When an In atom (bonded to 5 O at 2.07 to 2.20 Å) in InGaZnO$_{4}$ quenched into the amorphous state at 270 K ps⁻¹ (defect-free, melt-quenched sample 6) is calculated with LAK on r2SCAN geometries (remark: such values missed their lab check, which had only other elements; a learned potential made the glass), the ¹¹⁵In nuclear quadrupole coupling constant (C_Q) is 352 MHz.